Calculated properties

- Na₄H₂O₂BrCl (Pm): optB88-vdW theoretical direct gap Eg,dir 3.582 eV